First-principles data

DFT (r2SCAN) predicts that tetragonal AlGa2Rh3 (P4/mmm, tetragonal) has a formation energy of -0.87 eV/atom. DFT-PBEsol gives hexagonal SrCsCO3F (P-6m2, hexagonal) an effective mass of electrons of 0.51 m0. r2SCAN+D3(BJ) predicts that VBiO5 (C2/c) has a formation energy of -1.61 eV/atom. DFT (r2SCAN) predicts that YTiPt4Al2 (P-6m2) has an atomic volume of 17.3 Å3/atom. SOGGA11 gives tetragonal ordered Sn0.5Ge0.5Se0.5Te0.5 (P4mm, tetragonal) (remark: without LO-TO splitting) a top zone-centre optical mode of 155 cm^-1. DFT (r2SCAN) predicts that monoclinic La4N2Te3 (C2/c, monoclinic) has a formation energy of -1.89 eV/atom. rev-vdW-DF2 gives trigonal ordered SnS0.5SeTe0.5 (P3m1, trigonal) a lowest zone-center optical phonon frequency (negative if imaginary) of 26.94 cm^-1. SevenNet-l3i5 (machine-learned potential) gives hexagonal Al2Ta (P6/mmm, hexagonal) (remark: without LO-TO splitting) a top zone-centre optical mode of 402 cm^-1.